We ran LAK + Boltzmann transport with a constant mean free path on CuZrGe (space group Pnma, orthorhombic) (after r2SCAN structural relaxation, unit cell with b < a < c) (remark: the same calculation in r2SCAN missed its lab check) and found that its 1/(e·abs(mean RH)) at 295 K is 2.32 ×10²² cm⁻³ and its 295 K Hall mobility per nm of MFP is 1.35 cm²/(V s).
We ran HSE06 on r²SCAN geometries on a Ga atom (neighbours O at 1.89, 1.89 and 1.91 Å; H at 1.84 Å; nearest metal Ga at 2.63 Å; 1.7 Å from the defect) at an O vacancy holding one H (charge 0; as H on metal; the missing O was bonded to 3 Ga; nearest metals Ga at 1.7 Å, Ga at 1.9 Å, Ga at 2.1 Å, Ga at 3.4 Å and Ga at 3.5 Å) in amorphous oxide of Ga and Zn in the atomic ratio 5:1 (remark: not checked against measurements; a learned potential made the glass; it may ionize in a larger cell; this method's Ga and In couplings were 30 to 70% too small in two measured radicals; the isotropic part lacks core polarization; this form is never the stable one in HSE06) and found that its Fermi contact term of the ⁶⁹Ga nucleus is 905 MHz, its principal value of A(⁶⁹Ga) with the smallest magnitude is 869 MHz, its principal value of A(⁶⁹Ga) with the second-largest magnitude is 873 MHz and its gallium-69 principal hyperfine parameter A of largest magnitude is 973 MHz.
We ran r²SCAN+rVV10 on a substrate-free HfO2 film with a thickness of 4 cation layers, cut parallel to the (101) plane of the polar Pca21 crystal (P along c, 1 F⁻ adsorbed on the P+ surface and 1 F substituting for O on the P− surface per 36 Å²) (remark: not checked against measurements) and found that its specific surface energy (mean of both faces, relative to the crystal and free HF and H2O at 0 K) is 1.4 J/m^2, its E − E_ref (ref.: bulk monoclinic P21/c with isolated HF and H2O at 0 K) is 819.1 meV per cation, its energy of the uncleaved crystal above the bulk monoclinic phase (space group P21/c) is 44.8 meV per cation, its reaction energy per pair of surface charges added to the bare film, consuming HF and releasing H2O (negative = favorable) is -3.776 eV, its vacuum-level shift on going from the negatively to the positively polarised face is -0.69 eV and its change in ionization potential relative to the bare film (from the bulk VBM, averaged over both surfaces) is 1.14 eV.
When SiGe (space group F-43m) doped with Ga to 1.5×10²¹ cm⁻³ (6.25% substitution of Ge) (periodically doped ordered alloy, neutral impurities, r2SCAN cell parameters from before doping, excluding SOC) is calculated with HSE06 on r²SCAN geometries (remark: this method missed its lab check), the optical mass m_opt of the pristine host in the rigid-band approximation (RBA) at equivalent hole doping is 0.349 m_0 and the unscreened Drude plasma frequency of the pure host with equivalent rigid-band hole doping is 2.41 eV.
When the band of the O-H stretch of OH bonded to Si (the lower in wavenumber of 2 such; one mode per cell) at the reacting site after the step Hf-O-H* + HfCl4 → Hf-O-HfCl3* + HCl (earlier: HfCl4 binds at O-H and loses Cl as HCl, then H2O replaces the grafted group's Cl with OH, releasing HCl (three times)) on α-cristobalite SiO2(101) slab bearing 4.9 single silanols (≡Si-OH) per square nanometer of surface (cell area 1.6 nm²) is calculated with PBEsol (remark: such values missed their lab check in r2SCAN+rVV10; the product may have lower forms), the harmonic vibrational wavenumber ν̃ is 3593 1/cm.
We ran rev-vdW-DF2 with HSE06 band edges on a N_i center in wurtzite CdSe (space group P6_3mc, hexagonal) (using elemental reference phases for the atomic chemical potentials) (remark: a lower state may be missing; not checked against measurements) and found that its defect formation energy with EF halfway between the VBM and CBM is 3.55 eV and its thermodynamically stable charge state at EF = E_VBM + Eg/2 is 1 e.
We ran r²SCAN+rVV10 on the anatase polymorph of TiO2 with 1 O-site vacancy and substitution of 2 Ti by Gd per 16 formula units (most stable arrangement identified, P1 cell fully relaxed at 0 GPa) (remark: not checked against measurements; the anatase cell is probably only metastable; 4f levels left out) and found that its fractional contribution of oxygen to the valence band edge is 0.94 and its Ti-projected weight of the conduction band edge is 0.96.
We ran r²SCAN+rVV10 on a free-standing (001) film of 6 cation layers cut from brookite (Pbca) TiO2 (indexed on a 9.2 × 5.4 × 5.1 Å cell, with 2 NH3 taken up on each face per 50 Å² cell) (remark: not checked against measurements) and found that its average bond length of 3-fold coordinated surface O is 1.97 angstrom, its mean Bader charge qB of μ_3-O at the surface is -1.18 e, its ⟨dM–OH⟩ for 1-coordinate surface OH is 1.84 angstrom and its average Bader charge per surface OH with 1 cation neighbor is -0.58 e.
When gaseous Nb(OH)⁻ (quartet, anion of: hydroxoniobium) is calculated with ωB97X-D3(BJ), the Hirshfeld charge of the niobium atom is -0.65 e, the charge on the hydroxy group from Hirshfeld population analysis is -0.35 e, the Hirshfeld atomic spin population of niobium is 2.95 and the unpaired spin population on the hydroxyl ligand from Hirshfeld analysis is 0.05.
When a Ga atom (neighbours O at 1.81, 1.88, 1.92 and 1.92 Å; H at 2.00 Å; nearest metal Ga at 2.86 Å; 1.89 Å from the defect) at an O vacancy holding one H (charge 0; as H on metal; the missing O was bonded to 3 Ga; nearest metals Ga at 1.9 Å, Ga at 1.9 Å, Ga at 2.5 Å, Ga at 3.3 Å and Ga at 3.3 Å) in amorphous oxide with a metal composition of In:Ga:Zn = 1:3:2 is calculated with HSE06 on r²SCAN geometries (remark: not checked against measurements; a learned potential made the glass; this method's Ga and In couplings were 30 to 70% too small in two measured radicals; the isotropic part lacks core polarization; this form is never the stable one in HSE06), the Fermi contact term of the ⁶⁹Ga nucleus is 63.5 MHz, the principal value of A(⁶⁹Ga) with the smallest magnitude is 59.9 MHz, the principal value of A(⁶⁹Ga) with the second-largest magnitude is 60.1 MHz and the gallium-69 principal hyperfine parameter A of largest magnitude is 70.6 MHz.
When a V_O center in rutile GeO2 (charge state 0) is calculated with r²SCAN (remark: such values missed their lab check), the initial-state Ge 2p core-level binding-energy shift relative to the perfect crystal, averaged over 2 atoms 1.8 Å from the defect center is -0.23 eV, the initial-state Ge 2p BE shift vs. pristine bulk (one atom, 2.1 Å from defect center) is 0.35 eV, the initial-state O 1s BE shift vs. pristine bulk (one atom, 2.5 Å from defect center) is -0.31 eV, the initial-state O 1s core-level binding-energy shift relative to the perfect crystal, averaged over 4 atoms 2.6 Å from the defect center is 0.31 eV, the initial-state O 1s core-level binding-energy shift relative to the perfect crystal, averaged over 4 atoms 2.7 Å from the defect center is -0.03 eV and the initial-state O 1s core-level binding-energy shift relative to the perfect crystal, averaged over 2 atoms 2.9 Å from the defect center is -0.04 eV.
When gaseous BF3 (name: boron trifluoride) is calculated with r²SCAN-D4//ωB97X-D3(BJ) (remark: this method's mean absolute error is over its lab check's limit), the vertical ionisation energy (VIE) is 14.77 eV.
We ran PBE0-D3(BJ) on r²SCAN+rVV10 geometries on the reaction Si-O + H2 → Si-H + H-O of one molecule with one Si-O bond in low-k organosilicate glass (SiCOH) with a 1:1 CH3:Si ratio (Si22C22O33H66 supercell) (site-averaged over 3 representative bonds) (remark: barely checked against measurements; the glass is a bond-switching model; probably about 0.2 eV too low, to judge by coupled cluster on molecules) and found that its energy of the transition state with respect to the separated reactants (free molecule and glass) is 2.65 eV and its Ea (from the molecule's lowest state next to the bond) is 2.61 eV.
When gaseous P(NMe2)3 (name: tris(dimethylamino)phosphine) is calculated with ωB97X-D3(BJ), the E_ZPE is 6.840 eV.
We ran HSE06 on r²SCAN geometries on an O atom (bonded to 1 In, 1 Ga and 1 Zn; 3.93 Å from the defect) at an O vacancy (charge +2; the missing O was bonded to 1 In and 2 Ga; nearest metals In at 2.1 Å, Ga at 2.6 Å, Ga at 2.7 Å, Ga at 2.8 Å and Zn at 3.0 Å) in amorphous InGaZnO4 (remark: such values missed their lab check; a learned potential made the glass; includes a lasting rearrangement of the glass; the sign means little, as η is near 1) and found that its ¹⁷O quadrupole coupling C_Q (eQV_zz/h) is 4.56 MHz.
When an O atom (bonded to 1 Ga and 2 Zn; 2.59 Å from the defect) at interstitial H (charge -1; as H on metal; nearest metals Ga at 1.5 Å, Zn at 2.2 Å, Zn at 2.3 Å, Zn at 2.9 Å and Zn at 3.4 Å) in amorphous oxide of Ga and Zn in the atomic ratio 1:2 is calculated with LAK on r²SCAN geometries (remark: such values missed their lab check; a learned potential made the glass; usually not the lowest form at this charge), the ¹⁷O quadrupole coupling C_Q (eQV_zz/h) is 4.14 MHz.
When TiF2* dissociation to TiF* + F* on the Ti5Si3(0001) surface exposing both Si and Ti is calculated with rev-vdW-DF2 (remark: the program warned about an electronic state), the d(Ti–F) at the transition state for the bond being cleaved is 3.45 angstrom, the rigid-slab imaginary frequency at the first-order saddle point, given as a positive number is 87 1/cm, the q_Bader(ads) at the TS is -0.33 e and the ZPE correction to the forward barrier is -0.02 eV.
When a B_Ga center in wurtzite GaN (total spin moment of 1 μB in the +1 charge state and 0 μB in the 0 charge state) is calculated with HISS (remark: such values missed their lab check), the vertical emission energy for radiative capture of an electron by the defect in charge state +1 is 2.09 eV and the Franck-Condon photoionization energy for hole release from charge +1 is 1.97 eV.
When InGaZnO4 (R3m) with Hf on 11.1% of the Ga sites (1.4×10²¹ cm⁻³) (crystal with Ga and Zn in separate layers, periodic array of neutral dopants, at the undoped r2SCAN lattice, no spin-orbit coupling) is calculated with LAK on r²SCAN geometries (remark: the same calculation in HSE06 missed its lab check), the rigid-band blue shift of the absorption edge of the undoped host at the same electron density is 1.323 eV, the optical effective mass for the same electron doping modeled by a rigid Fermi-level shift in the undoped host is 0.466 m_0 and the unscreened plasmon energy of the undoped host at matched electron density in the rigid-band approximation (RBA) is 2.01 eV.
When a free-standing 0.45 nm diameter [100] nanowire of TiAl (space group P4/mmm) (indices of the four-atom cell, 4 atoms per repeat, as Al2Ti2) is calculated with r²SCAN, the broken-bond fraction of the ideal bulk-truncated structure (bulk bonds ≤ 3.37 Å) is 58 % and the proportion of under-coordinated atoms in the unrelaxed, as-cut geometry is 100 %.
When a C atom (bonded to 3 H and C) of intact adsorbed MeCHO on bare Cu(111) (coverage 1.14 per nm²) is calculated with RPBE ΔSCF on r²SCAN+rVV10 geometries (remark: the hole is probably overscreened in this small cell; a charge-transfer final state, so the main line may lie higher), the C 1s BE (vs. EF, one-point calibration to experiment) is 286.02 eV.
When CH2OH adsorbed on Ir(111) with an F precoverage of 13.6 nm⁻² (surface cell area 1.03 nm²) is calculated with RPBE//rev-vdW-DF2 (remark: the same calculation in rev-vdW-DF2 missed its lab check on clean surfaces), the reaction energy to form it from the gases CH4, H2O and H2 is 1.01 eV and the change in adsorbate binding energy from the clean surface (positive = weakened, negative = strengthened) is -0.60 eV.
When the gas-phase electron-impact dissociative ionization e + RuClBr3 → RuClBr2⁺ + Br + 2e is calculated with CCSD(T)//ωB97X-D3(BJ) (remark: not checked against measurements; some of this molecule's thresholds have a large triples correction; a ground state's spin is unsure), the 0 K thermochemical threshold energy is 11.17 eV.
When a N_i center in Al3Cu2 (space group P-3m1, trigonal) is calculated with PBEsol (remark: not checked against measurements), the defect formation energy relative to the lowest-energy N site at the Cu-rich limit where a native defect becomes spontaneous is 0.58 eV, the defect formation energy relative to the lowest-energy N site at the Al-rich limit where a native defect becomes spontaneous is 0.97 eV and the ΔEf relative to the most stable N site (midpoint chemical potentials) is 0.78 eV.